Computed values

formula; case; method; remark; result
Al3O3N in non-crystalline form; reaction Al-O + HCl → Al-Cl + H-O of one molecule with one Al-O bond, at one 1.72 Å bond picked as typical, with the attacked Al bonded to 3 O and 1 N, and the leaving O to 3 Al at angles of 109° and 144° to the bond, before the molecule comes; r2SCAN+rVV10; a learned potential made the glass; "net Bader charge of the aluminum atom under attack 2.46 e; AIM charge on the departing oxygen atom -1.67 e"
amorphous LaAlO3; reaction Al-O + CH3OH → Al-OCH3 + H-O of one molecule with one Al-O bond, at one 1.78 Å bond picked for a low transition state and for a low product, with the attacked Al bonded to 4 O, and the leaving O to 3 Al and 1 La at angles of 91°, 92° and 175° to the bond, at the transition state; r2SCAN+rVV10; "a learned potential made the glass; other bonds change too; the attacked bond doesn't fully break"; "net Bader charge of the aluminum atom under attack 2.49 e; AIM charge on the departing oxygen atom -1.60 e; net atomic charge of the molecule's O from Bader analysis -1.30 e; q_Bader(transferred H) 0.63 e"